Simulation summary

Q: What does hybrid DFT (HSE06) give for ordered Sc$_{0.5}$Al$_{0.5}$N (space group P3m1, No. 156)?
A: The calculated band gap is 4.4 eV.